Computed values

Compound & Space group & Method & Result \\
\hline
CeVF$_6$ & #12 & r²SCAN+U & nearest neighbours (V–F) 1.94 Å; nearest neighbours (Ce–F) 2.31 Å \\
KPu(SO$_4$)$_2$ & #2 & r2SCAN & nearest neighbours (S–O) 1.46 Å; nearest neighbours (Pu–O) 2.43 Å; nearest neighbours (K–O) 2.67 Å \\
Na$_3$CuSe$_2$ & #167 & r²SCAN+rVV10 & nearest neighbours (Cu–Se) 2.23 Å; nearest neighbours (Na–Se) 2.93 Å \\
RbMnScSe$_3$ & #63 & r²SCAN+rVV10 & nearest neighbours (Mn–Se) 2.45 Å; nearest neighbours (Sc–Se) 2.75 Å; nearest neighbours (Rb–Se) 3.42 Å \\